Crystal; Symmetry; Method; Formation enthalpy [eV atom⁻¹]
Sr2LaAlO5; Fmmm; r²SCAN; -3.32
KAg2PS4; I-42m; r²SCAN; -0.59
SrAuSiH; P3m1; r²SCAN; -0.59
AuPbBi; F-43m; GGA-PBEsol; -0.06
HgScO2; R-3m; r2SCAN+rVV10; -2.38
InGe2Br4F3; P-6m2; rev-vdW-DF2; -1.18
Ti2O3(C4O4); Cmmm; r2SCAN+rVV10; -1.79
Na3N; Pm-3m; B3LYP; 0.16